Computed values

compound & symmetry & system & theory & result \\
\hline
trigonal TiSnSe$_{4}$ & P3m1 & biaxially strained by +1% in the (0001) plane & PBE+D3(BJ) & energy relative to the unstrained cell 1.242 meV/atom; mean in-plane stress, positive in tension 0.912 GPa \\
tetragonal ordered Ga$_{2}$P$_{0.5}$Sb$_{0.5}$Bi & I$\bar{4}$2m & under uniaxial strain of +4.5% in the [001] direction & r2SCAN+rVV10 & energy relative to the unstrained cell 10.71 meV/atom; uniaxial stress, positive in tension 2.905 GPa \\
W$_{3}$Se$_{5}$S & - & ultrathin sheet, in-plane strain: +2%, biaxial & Stillinger-Weber (force field) & energy relative to the unstrained cell 11.35 meV/atom; mean in-plane stress, positive in tension 2.842 N/m \\
cubic ordered Ga$_{0.25}$Al$_{0.75}$N & P$\bar{4}$3m & biaxially strained by -2% in the (001) plane & PBEsol & energy relative to the unstrained cell 7.716 meV/atom; mean in-plane stress, positive in tension -5.873 GPa \\